Calculated properties

According to B3LYP-D4/C-PCM, the intermediate in the aqueous cleavage of the Nb-N bond of NbO(OH)2-NHNbO(OH)2 (a cluster model of the oxidised surface of a nitride of Nb) by HF with H3O⁺ (3 further explicit waters, etchant at 1 mol/L, its parts already together, a path on which the metal first binds the new group; at this point: with the bond whole and a new group other than water on the metal) has a Nb–N distance to the leaving group of 2.202 Å, a new Nb–F bond length of 1.935 Å and an angle subtended at the central atom by the added group and the leaving group of 150 deg.
At the optB88-vdW level, OH adsorbate on a clean TiSi₂(001) substrate (C54 phase) (not dissociated, surface concentration 0.64E14 cm-2) (remark: the thin slab distorts; the surface is metastable, as it has a lower form) shows a shortest adsorbate–surface O–Ti distance of 1.83 Å.
At the r2SCAN molecular dynamics level, the recoil ejection of O from the surface of α-cristobalite SiO₂(101) slab bearing 4.9 fluorine atoms per square nanometer (single trajectory, O bonded to 2 Si atoms of the slab and 1.42 Å lower than the highest atom, given 11.92 eV of kinetic energy along the outward normal, 1.63 nm² supercell, T = 0 K) shows a kinetic energy of O along the surface normal at t = 4.61 fs of 9.98 eV, a kinetic energy of O along the surface normal at t = 10.01 fs of 5.98 eV, a kinetic energy of O along the surface normal at t = 17.61 fs of 2.52 eV, a kinetic energy of O along the surface normal at t = 26.79 fs of 1.48 eV, a kinetic energy of O along the surface normal at t = 41.49 fs of 0.70 eV and a kinetic energy of O along the surface normal at t = 62.49 fs of 0.28 eV.
According to HSE06 on r2SCAN+rVV10 geometries, sphalerite-structure AlN:(Ca,Zr) with 4.17 at.% Ca and 4.17 at.% Zr relative to all cations (fully relaxed Al₄₄Ca₂Zr₂N₄₈ supercell, one special quasi-random structure) (remark: not checked against measurements) has a valence-band maximum relative to that of the wurtzite phase, aligned at the anions of 0.57 eV and a ΔE_c relative to wurtzite (anion-aligned) of -0.97 eV.
According to rev-vdW-DF2, SiHN(CH₃)₂* dissociation to N(CH₃)₂* + SiH* on Mo₅Si₃(110)-Si (remark: this method missed its lab check) has an E_TS − E_IS, with the adsorbed reactant as initial state of 0.98 eV.
According to PBEsol, germanium interstitial migration in C in Fd3̄m, No. 227 (path: the lowest for long-range travel, charge 0) (remark: a change of spin could lower the barrier; the same calculation in r2SCAN missed its lab check) has a lowest principal value of the migration dipole tensor, P_saddle − ⟨P_ground⟩ with the ground state averaged over its orientations (positive when it dilates the lattice) of -38.5 eV, an intermediate principal component of the activation elastic dipole, saddle point minus orientation-averaged ground state (positive if it expands the crystal) of 12.6 eV and a max. principal value of the migration dipole tensor, transition state minus orientational average of the ground state (> 0 for expansion) of 35.8 eV.
At the ωB97M-V//r2SCAN+rVV10 level, the reaction [C4H12NSi]H* + Hf(NMe2)4 → [C4H12NSi]Hf(NMe2)3* + HNMe2 (Hf(NMe2)4 = tetrakis(dimethylamido)hafnium) at a full inhibitor layer of bis(dimethylamino)dimethylsilane (bound by SiMe2(NMe2)2 + 2 H* → SiC4H13N* + C2H7N; 2.0 per nm²) on amorphous WO3 with 4.1 OH per nm² (a model of tungsten's native oxide) (1.46 nm² cell) (remark: not checked against measurements; a structure isn't fully relaxed; from a constrained structure, not a true saddle; one patch of a glass that a learned potential made; other bonds change too; the reference layer relaxed to a lower form) shows a ΔE_TS (vs. separated reactants) of 0.48 eV.
According to HSE06, Ge on Si's site next to interstitial N in diamond cubic Si in Fd-3m (charge 0, spin 1/2, about Cs symmetry, nucleus: Si with 1 N at 1.76 Å, 2 Si at 2.33 Å and 1 Ge at 2.49 Å, 3.0 Å from the atom with the most spin) (remark: the isotropic part lacks core polarization) has a ²⁹Si principal hyperfine coupling constant (smallest in magnitude) of -52.0 MHz, a ²⁹Si A-tensor principal component of second-largest magnitude of -52.9 MHz and a largest-magnitude principal component of A(²⁹Si) of -56.9 MHz.
According to r2SCAN+rVV10 with HSE06 band edges, an indium atom occupying a molybdenum lattice site in 2H-MoSe₂ in P6₃/mmc, No. 194 (remark: not converged with the cell's size; a charge may not be stable; this method missed its lab check) has a transition level ε(+/0) measured from the VBM of 0.03 eV and a transition level ε(+/0) measured down from the CBM of 1.36 eV.
According to rev-vdW-DF2, the band of the Si-O stretch of O bonded to two Al and Si (mixed with the skeletal bend at Si bonded to two C, N and O; one mode per cell) at the reacting site after the step O-H* + SiMe2(NMe2)2 → O-SiMe2(NMe2)* + HNMe2 on (0001)-oriented α-Al₂O₃ with a hydroxylated surface (15.3 bridging OH sites/nm²) (computational cell 1.4 nm² in area) (remark: such values missed their lab check in r2SCAN+rVV10; the product may have lower forms) has a harmonic wavenumber of 888 cm-1.
According to r2SCAN+rVV10, HfO₂:Ti (Pca2₁, Ti on 6.25% of cation sites) (on a (001) polar-phase template at -3% epitaxial strain, in its own energetically favored orientation, one Hf₃₀Ti₂O₆₄ quasirandom configuration) has an effective coordination of Ti atoms of 6.1, a mean bond distance of Ti to its bonded neighbours of 2.017 Å, an effective coordination of Hf atoms of 6.8, a mean bond distance of Hf to its bonded neighbours of 2.121 Å, an effective coordination of O atoms of 3.4 and a mean bond distance of O to its bonded neighbours of 2.111 Å.
At the r2SCAN+rVV10 level, Gd-doped monoclinic ZrO₂ (P21/c) with Gd on 18.8% of cation sites and charge-compensating vacancies on 4.69% of O sites (fully relaxed Zr₂₆Gd₆O₆₁ supercell, one special quasi-random structure) shows a density ρ of 6.145 g/cc and an ω_eff of the polar phonons of 332 cm-1.